Computed values

1. alpha-cristobalite SiO2 (101) surface carrying 4.9 × 10¹⁴ single silanols/cm², those unreacted O-H bonds that were held in place (5 per cell) around the step O-SiMe3* + SiH2(NEt2)2 → O-SiH2(NEt2)* + SiMe3(NEt2) (earlier: SiMe3(NMe2) binds at O-H and loses NMe2 as HNMe2), cell covering 1.6 square nanometres: finite-field PBEsol (remark: not checked against measurements; each bond is taken as a local mode) summed infrared intensity of their stretches (before the step, field normal to the surface) 21 km/mol